Crystal & Symmetry & Method & Remark & Result & experiment \\
\hline
α-Li2ZnGeS4 & - & DFT (r2SCAN) & - & electron effective mass along b 0.66 mₑ; electron effective mass along the c axis 1.4 mₑ; m_e*[100] 2.3 mₑ & - \\
Ba2InAl & Amm2 & DFT (r2SCAN) & - & ε_2 at 0.5 eV excluding the intraband (Drude) term 40; ε_2 at 0.75 eV excluding the intraband (Drude) term 33; ε_2 at 1 eV excluding the intraband (Drude) term 19; ε_2 at 1.25 eV excluding the intraband (Drude) term 17; ε_2 at 1.5 eV excluding the intraband (Drude) term 20; ε_2 at 2 eV excluding the intraband (Drude) term 12 & - \\
BaMgIn & Pnma & DFT (r2SCAN) & - & electronic density of states at the Fermi level N(E_F) 0.97 per eV per atom & - \\
ScCuGa2 & Pnma & DFT (r2SCAN) & - & per-atom electron population of the occupied Ga(4p) states 2.5; barycentre of the filled part of the Ga 4p band referenced to the Fermi energy -3.66 eV & - \\
Rb3AuGe4 & Pmmn & r²SCAN shifted to the HSE06 gap & - & calculated onset–gap separation (E_onset − E_gap) 0.20 eV; energy at which direct absorption first reaches 10 per micrometre 1.58 eV & - \\
Na3(NO3)(SO4)·H2O & P21/m & r²SCAN+rVV10 shifted to the HSE06 gap & - & n_∞ 1.50; optical permittivity ε_opt 2.25; n at 589 nm 1.51; optical anisotropy Δn in the long-wavelength limit 0.121; birefringence Δn at 589 nm 0.129; V-number 56 & refractive index = 1.481 (darapskite, at 589 nm, single listed index) \\
C13H15F5OZn & P-1 & r²SCAN+rVV10 & - & electron band mass 8.90 mₑ & - \\
C14H8N2S2 & P21/c & r²SCAN+rVV10 & - & shear modulus G 6.4 GPa; modulus of elasticity in tension 16.5 GPa; Poisson's ratio ν 0.30; calculated density 1.61 g cm⁻³; bulk modulus 13.1 GPa; Ranganathan–Ostoja-Starzewski anisotropy index 3.9 & - \\
Y3Ag4Zn2 & Amm2 & DFT (r2SCAN) & metallic, and in good metals electrons carry most of the heat & bulk/shear modulus ratio 3.68; longitudinal sound velocity 3.87 km/s; S-wave velocity V_S 1.73 km/s; Debye sound velocity v_D 1.95 km/s; characteristic Debye temperature Θ 210 K; glass limit of κ_lat 0.53 W m⁻¹ K⁻¹ & - \\
Li2PdO2 & Immm & r²SCAN shifted to the HSE06 gap & - & n_∞ 2.12; optical permittivity ε_opt 4.50; n at 589 nm 2.20; optical anisotropy Δn in the long-wavelength limit 0.249; birefringence Δn at 589 nm 0.274; V-number 18 & - \\
ScNbIr2Bi2 & Pmn21 & DFT (r2SCAN) & - & bulk/shear modulus ratio 2.41; longitudinal sound velocity 4.26 km/s; S-wave velocity V_S 2.20 km/s; Debye sound velocity v_D 2.46 km/s; characteristic Debye temperature Θ 264 K; glass limit of κ_lat 0.62 W m⁻¹ K⁻¹ & - \\
NiPdCu6 & P4/mmm & DFT (r2SCAN) & - & perceptual lightness L* 83; CIELAB a* 1; b* 3; C* value in CIELAB color space 3 & - \\
Ba3In3Sn8 & Immm & DFT (r2SCAN) & - & volume-normalized absorption cross section of a small nanosphere in water (400–700 nm) 14 μm²/μm³; volume-normalized absorption cross section of a small nanosphere in water (700–1350 nm) 3.9 μm²/μm³ & - \\
La2Pd3PtP4 & P-4m2 & DFT (r2SCAN) & - & enthalpy of formation -1.07 eV/atom & - \\
Lu2O2(SO4) & C2/c & r²SCAN shifted to the HSE06 gap & - & energy at which direct absorption first reaches 1 per micrometre 7.34 eV; calculated onset–gap separation (E_onset − E_gap) 0.07 eV; energy at which direct absorption first reaches 10 per micrometre 7.54 eV; linear absorption coefficient (direct transitions, 589 nm) 0.00 per μm; ideal PCE at 0.5 μm absorber thickness (direct transitions only) 0.0 % & - \\
K2Np2O7 & Imma & DFT (r2SCAN) & - & enthalpy of formation -2.90 eV/atom & K2Np2O7 (phase not stated): formation enthalpy = -2932 kJ/mol (298.15 K) \\
Y4IrTe2S & P2/m & r²SCAN+rVV10 & - & Y-4d N(E_F) per eV per Y atom 0.82; Ir-5d N(E_F) per eV per Ir atom 0.18; Te-5s N(E_F) per eV per Te atom 0.012; Te-5p N(E_F) per eV per Te atom 0.12; S-3p N(E_F) per eV per S atom 0.068 & - \\
Hg3PaS2Cl6 & C2/m & hybrid DFT (HSE06) & - & calculated minimum direct band gap 1.06 eV & - \\
Pd3CuTe & P21/m & DFT (r2SCAN) & - & average Pd Bader charge -0.17 e; average Cu Bader charge 0.22 e; average Te Bader charge 0.29 e & - \\
Rb3LuCl6 & R-3 & hybrid DFT (HSE06) & - & calculated band gap 6.52 eV & - \\
KPrGeSe4 & P21 & r²SCAN+rVV10 & - & bulk modulus B 24 GPa & - \\
VPt4Zn3 & P4/mmm & DFT (r2SCAN) & - & per-atom electron population of the occupied V(3d) states 3.8; barycentre of the filled part of the V 3d band referenced to the Fermi energy -1.97 eV; per-atom electron population of the occupied Pt(5d) states 9.2; barycentre of the filled part of the Pt 5d band referenced to the Fermi energy -3.63 eV; per-atom electron population of the occupied Zn(3d) states 10; barycentre of the filled part of the Zn 3d band referenced to the Fermi energy -7.47 eV & - \\
Sr2Ga7Ge & P-4m2 & DFT (r2SCAN) & - & ε_2 at 0.5 eV excluding the intraband (Drude) term 32; ε_2 at 0.75 eV excluding the intraband (Drude) term 30; ε_2 at 1 eV excluding the intraband (Drude) term 25; ε_2 at 1.25 eV excluding the intraband (Drude) term 24; ε_2 at 1.5 eV excluding the intraband (Drude) term 22; ε_2 at 2 eV excluding the intraband (Drude) term 24 & - \\
NdAlH6 & R-3m & r²SCAN shifted to the HSE06 gap & - & index of refraction at 589 nm for light polarized perpendicular to the c-axis 2.46; refractive index along the c axis at 589 nm 2.48 & - \\
Mg3RhIn3Ge2 & P-62m & hybrid DFT (HSE06) & - & calculated band gap 0.00 eV & - \\
SrGaGe & P-6m2 & DFT (r2SCAN) & - & perceptual lightness L* 68; CIELAB a* -8; b* -8; C* value in CIELAB color space 12 & - \\
Cu2PdGa & P4/mmm & DFT (r2SCAN) & - & ε_2 at 3 eV excluding the intraband (Drude) term 8.9; ε_2 at 5 eV excluding the intraband (Drude) term 6.6 & - \\
Ti8In4CN3 & P-3m1 & DFT (r2SCAN) & - & volume-normalized absorption cross section of a small nanosphere in water (400–700 nm) 15 μm²/μm³; volume-normalized absorption cross section of a small nanosphere in water (700–1350 nm) 4.8 μm²/μm³ & - \\
Ba4AuN & Cmcm & DFT (r2SCAN) & - & volume-normalized absorption cross section of a small nanosphere in water (400–700 nm) 27 μm²/μm³; volume-normalized absorption cross section of a small nanosphere in water (700–1350 nm) 17 μm²/μm³ & - \\
ZnSe & R3m & r²SCAN + SOC & - & Δ_SO 0.37 eV; valence-band spin splitting 0.00 meV; spin splitting of the conduction band 0.00 meV & - \\
La2RhZnIn & P21/m & DFT (r2SCAN) & - & volume-normalized absorption cross section of a small nanosphere in water (400–700 nm) 17 μm²/μm³; volume-normalized absorption cross section of a small nanosphere in water (700–1350 nm) 5.4 μm²/μm³ & - \\
Gd2Si4CN6 & P21/c & DFT (r2SCAN) & - & spacing between the uppermost valence band and the next one of like spin 0.01 eV & - \\